Calculated properties

cubic Li$_{2}$MgSn (space group F$\bar{4}$3m) by RPA@r2SCAN (remark: doubtful: it includes the strain energy of another functional's geometry) -> formation energy -0.41 eV/atom
orthorhombic InNbBr$_{5}$ (space group Imma) by PBEsol -> density of states within about 0.4 eV of the Fermi level 0.825 states/eV per atom
orthorhombic PbAg$_{2}$SnS$_{4}$ (space group Imma) by vdW-DF-C09 (remark: doubtful: it includes the strain energy of another functional's geometry) -> formation energy -0.43 eV/atom
tetragonal magnesium indium selenide (space group I422), under 4 GPa pressure by r2SCAN -> lattice constant a 7.193 Å, lattice constant c 6.537 Å, density 5.596 g/cm³, mean distance to the nearest neighbour 2.650 Å, mean distance from the Se site to its 2 nearest neighbours 2.580 Å
monoclinic NbSnS$_{2}$Se$_{2}$ (space group C2/m) by HSE06+D3(BJ) -> bulk modulus 45 GPa
CrC (space group Fm-3m), -2% biaxial strain in the (001) plane by r2SCAN (remark: doubtful) -> volume 8.7 Å³/atom
cubic CrIr$_{3}$ (space group Pm$\bar{3}$m), -0.75% axial strain in the [111] direction by WC -> density of states within about 0.2 eV of the Fermi level 0.724 states/eV per atom, mean Fermi velocity 5.702 10⁵ m/s, spin polarisation near the Fermi level 39.81 %, largest spin moment on one atom 1.619 μB
orthorhombic TiNiCu$_{4}$Al$_{2}$ (space group Pmmm), -1% equibiaxial strain in (010) by HSE06 -> density of states within about 0.2 eV of the Fermi level 0.399 states/eV per atom
tetragonal K$_{2}$SnBrI$_{3}$ (space group I4mm) by HSE06 -> calculated smallest direct gap 1.321 eV
tetragonal Ta$_{2}$Cr (space group I4/mmm) by r2SCAN -> density of states within about 0.2 eV of the Fermi level 1.118 states/eV per atom, mean Fermi velocity 3.808 10⁵ m/s
monoclinic Ti$_{4}$CoNi$_{3}$ (space group Cm) by PBEsol -> density 6.751 g/cm³, mean distance to the nearest neighbour 2.483 Å, mean distance from the Ti site to its 12 nearest neighbours 2.719 Å
tetragonal Li$_{2}$CuBiS$_{4}$ (space group I$\bar{4}$2m) by PBEsol+D3(BJ) (remark: doubtful: it includes the strain energy of another functional's geometry) -> formation energy -0.62 eV/atom